copper (space group Fm-3m), decohesion at a (100) layer of yttrium atoms substituting for copper, Γ_Y = 3.92 nm⁻² (1 per 4 primitive 2D cells), cell charge q = 0, cleaved between atomic planes spaced by 1.79 Å by r²SCAN+rVV10 on r²SCAN geometries (remark: not checked against measurements) => energy per unit cross-sectional area to cleave into two relaxed surfaces 2.71 J m-2
ruthenium (space group P63/mmc), decohesion at a (0001) layer of indium atoms substituting for ruthenium, Γ_In = 3.95 nm⁻² (1 per 4 primitive 2D cells), cell charge q = 0, cleaved between atomic planes spaced by 2.13 Å by RPBE on rescaled r²SCAN geometries (remark: not checked against measurements; may be of another magnetic state) => energy per unit cross-sectional area to cleave into two relaxed surfaces 3.46 J m-2